Calculated properties

MgS (R3m) by r2SCAN+rVV10 => CBM effective mass 0.27 m₀